Calculated properties

adsorbate-free Pd(111), C atom (bonded to 3 C and Ru) of intact adsorbed Ru(EtCp)2, adsorption density 0.95 nm⁻² by r2SCAN+rVV10 (remark: partly dissociated, with a bond stretched by over 18%) -> minimum C–C bond length 1.41 Å, longest C–C bond 1.49 Å, bond distance R(C–Ru) 2.35 Å, vertical position with respect to the top non-H surface atom prior to adsorption 3.2 Å
adsorbate-free Mo(110), C atom (bonded to 3 C, and to Mo of the surface) of intact adsorbed Ru(EtCp)2, adsorption density 0.89 nm⁻² by r2SCAN+rVV10 (remark: partly dissociated, with a bond stretched by over 18%) -> minimum C–C bond length 1.44 Å, longest C–C bond 1.50 Å, carbon–molybdenum bond distance to the surface 2.66 Å, vertical position with respect to the top non-H surface atom prior to adsorption 2.4 Å